Computed values

Compound  Symmetry  Case  measured  Method  Remark  Result
Nb₅Ni₄Si₄  I4/m  -  -  PBE  -  highest spin magnetic moment among all atomic sites 0.000 μ_B
RuGa  Pm3̄m  using the RuSi cell parameters  -  PBEsol  -  avg. NN distance r_NN 2.520 Å; average distance from the Ga site to its 8 nearest neighbors 2.520 Å
HfTi₃O₈  Cmmm  (001) biaxial strain, ε = +0.5%  -  PBEsol  without LO-TO splitting  ω_max(Γ) 789 cm⁻¹
SnSi₃O₈  R3m  -  -  r2SCAN  -  m_e* 0.78 m₀
2H-carborundum  -  -1% axial strain in the [0001] direction  unstrained SiC (2H wurtzite, P63mc): density = 3.2 g/cm³ (single crystal, X-ray density, X-ray diffraction); unstrained SiC (2H, P63mc): a = 3.076, c = 5.048 Å  r2SCAN  -  cell length a 3.077 Å; c lattice constant 4.997 Å; mass density 3.251 g/cm^3; avg. NN distance r_NN 1.880 Å; minimum first-shell coordination distance d_min of Si 1.880 Å; longest Si–neighbour distance in the first coordination sphere 1.883 Å
GaAl₂N₂P  P2₁  -  -  PBEsol+D3  doubtful  m_e* 0.23 m₀
Co₃Ag₂Cu  P3m1  (0001) biaxial strain, ε = +1.6%  -  EAM (force field)  -  strain energy E_s 4.932 meV/atom; direction-averaged in-plane stress σ_ip (positive for tension) 3.552 GPa
TlGaAlP₃  Imm2  using the InGaAlP₃ cell parameters  -  PBEsol  -  m_e* 0.09 m₀